Simulation summary

Calculations on the Li-Mg-In compound LiMgIn (Pmma) with DFT-PBEsol yield a magnetization M of 0.00 μB per atom.
With DFT-PBEsol, we obtain for the La-Ru-Pt compound La6RuPt (P2_1/m) a magnetization M of 0.00 μB per atom.